cubic Mg3 Na2 Te4 (P4̄3m)
functional: DFT-LDA
incompressibility: 30 GPa

Sb2Te3, sheet
functional: HSE06@PBE
electron affinity χ: 3.91 eV

α-caesium lead bromide
functional: GW (G0W0 from PBE)
computed VBM–CBM gap: 2.58 eV

trigonal Al2 In1 Sb3 (P3m1)
functional: GW (G0W0 from PBE)
remark: doubtful: the step to a band edge, which was taken from another method's bands, may not hold here
computed VBM–CBM gap: 1.20 eV

cinnabar-type HgSe (P3221)
functional: DFT (PBEsol)
computed VBM–CBM gap: 0.64 eV
measured: HgSe (F-43m): band gap = 0.0 eV (zero-gap material)

tetragonal La1 Li1 S8 W2 (I4̄)
functional: DFT (PBE)
remark: doubtful: it includes the strain energy of another functional's geometry
enthalpy of formation: -0.79 eV per atom

Ga2 Se1 Te1, freestanding sheet, uniaxial strain εxx = +3%, x ∥ shortest lattice vector
functional: DFT (PBE)
mean distance to the closest neighbouring atom: 2.540 angstrom
out-of-plane distance between the outermost atoms: 4.879 angstrom
minimum distance from Te to its nearest neighbors: 2.662 angstrom
first-shell Te bond distance (max.): 2.679 angstrom
in-plane lateral strain: -0.677 %

Ir3Pb2Se2 (R-3m)
functional: MACE-MPA-0 (machine-learned potential)
remark: doubtful: it relaxed to a cell whose proportions differ from the given one's by over 8%
enthalpy of formation: 0.02 eV per atom

monoclinic O7 Sc1 Si2 Y1 (C2)
functional: DFT (PBEsol)
remark: doubtful
directional harmonic mean hole mass ⟨1/mh*⟩⁻¹: 2.395 m₀

Nb1 S4 W1, freestanding sheet, biaxial strain ε∥ = +2.4%
functional: DFT (PBEsol)
remark: without LO-TO splitting
highest phonon wavenumber at q = 0 (without LO–TO splitting): 389 cm^-1

tetragonal copper indium oxide (P4mm), 12 GPa
functional: DFT (PBEsol)
density of electronic states g(E) within roughly 0.2 eV on either side of the Fermi level: 0.234 states/eV per atom
avg. Fermi velocity vF: 6.663 10⁵ m/s

Ag6ZnIn (P4/mmm), -0.8% uniaxial strain along [100]
functional: DFT (PBE)
cell parameter along the c axis: 8.319 angstrom
ρ_calc: 9.535 g/cm^3
mean distance to the closest neighbouring atom: 2.889 angstrom
minimum distance from In to its nearest neighbors: 2.943 angstrom
first-shell In bond distance (max.): 3.010 angstrom
mean lateral strain ε_lat: 0.338 %

cubic Mg3 O4 Zn1 (Pm3̄m), [001]–[110] shear strain: +0.75%
functional: DFT (PBEsol)
remark: without LO-TO splitting
highest phonon wavenumber at q = 0 (without LO–TO splitting): 517 cm^-1

monoclinic Ga1 In2 N3 (Cm), -1.5% biaxial strain parallel to (010), zero out-of-plane strain
functional: DFT (PBEsol)
average electron effective mass: 0.05 m₀

cubic Co1 Mn1 Sn2 (Fm3̄m), biaxial ε∥ = -0.8%, (111) plane
functional: LAK
remark: not the ground state
computed VBM–CBM gap: 0.00 eV

orthorhombic mercury dichloride (Pnma), at the lattice parameters of PbCl₂
functional: AM05
computed VBM–CBM gap: 0.76 eV
measured: unstrained HgCl2 (Pnma): band gap = 4.4 eV